At the r2SCAN level, the (11-20) surface of Co3Zn (P-6m2) (3.8 Å thick layer) shows a magnetic moment per atom of 1.42 μ_B/atom.
According to PBEsol, the (100) surface of CeCuOTe (P4/nmm) (6.0 Å film) has a magnetic moment per atom of 0.25 μ_B/atom.
According to r2SCAN, Hf6Fe2CoN6 (Fmmm) has a magnetic moment per atom of 0.20 μ_B/atom.
According to PBEsol, the (11-20) surface of CoPd3Ni3 (R3m) (5.2 Å film) has a magnetic moment per atom of 0.73 μ_B/atom.
At the PBEsol level, NiTi (I4/mmm) shows a magnetic moment per atom of 0.01 μ_B/atom.
At the PBEsol level, the (101) surface of Nb5Cr4Fe (P4/mmm) (12.0 Å film) shows a magnetic moment per atom of 0.29 μ_B/atom.
At the HSE06 level, the (100) surface of CaCo2B2N (I4/mmm) (5.1 Å thick layer) shows a magnetic moment per atom of 0.56 μ_B/atom.
At the optPBE-vdW level, the (11-20) surface of CoPd2Ni4 (R3m) (6.4 Å thick layer) shows a magnetic moment per atom of 0.75 μ_B/atom.
According to SOGGA, MnVSb2O8 (Cmmm) has a magnetic moment per atom of 0.49 μ_B/atom.
At the r2SCAN+rVV10 level, the (110) surface of Rb3CrH6 (Fm-3m) (6.2 Å thick layer) shows a magnetic moment per atom of 0.30 μ_B/atom.
According to SCAN, NaLiMn3Te4 (Cm) has a magnetic moment per atom of 1.67 μ_B/atom.
At the HSE06 level, CsKUBr6 (F-43m) shows a magnetic moment per atom of 0.22 μ_B/atom.
According to r2SCAN, a (001) surface slab of Rh2Ni3 (~13 Å thick ({110} of the parent cubic lattice), outermost Ni replaced by Pt) has a magnetic moment per atom of 0.71 μ_B/atom.
At the HSE06 level, Co4PtNi (Pmm2) shows a magnetic moment per atom of 1.52 μ_B/atom.
At the PBEsol level, the (010) surface of MnFe2Co8Ni (Cmm2) (10.5 Å thick layer) shows a magnetic moment per atom of 1.78 μ_B/atom.
At the WC level, the (100) surface of CoPd3 (I4/mmm) (7.6 Å film) shows a magnetic moment per atom of 0.78 μ_B/atom.
According to HSE06, the (111) surface of Tl2ReCl6 (Fm-3m) (11.2 Å thick layer) (remark: not the ground state) has a magnetic moment per atom of 0.33 μ_B/atom.
According to HSE06, the (010) surface of europium dihydride (EuH2) (Pnma) (5.4 Å thick layer) has a magnetic moment per atom of 2.33 μ_B/atom.
According to r2SCAN, Cr8Co (I4/mmm) has a magnetic moment per atom of 0.36 μ_B/atom.
According to PBEsol+U+SOC, the (0001) surface of MgMn2F6 (R-3) (10.1 Å thick layer) has a magnetic moment per atom of 1.11 μ_B/atom.
According to PBEsol, the (10-10) surface of La3CoGa3Ge2 (P-62m) (6.2 Å film) has a magnetic moment per atom of 0.00 μ_B/atom.
At the r2SCAN level, Mn4Ir2Rh4Pt2AlGa3 (Fmm2) shows a magnetic moment per atom of 1.15 μ_B/atom.
According to PBEsol, UNI (P4/nmm) has a magnetic moment per atom of 0.67 μ_B/atom.
At the PBEsol level, the (110) surface of Mn3P (I-4) (12.4 Å thick layer) (remark: doubtful) shows a magnetic moment per atom of 0.24 μ_B/atom.